{"formula": "gallium(II) sulfide (GaS)", "case": "two-dimensional structure, keeping the GaSe lattice", "xc": "r2SCAN", "remark": "without LO-TO splitting", "maximum zone-center phonon frequency (no LO-TO splitting) [cm⁻¹]": 341}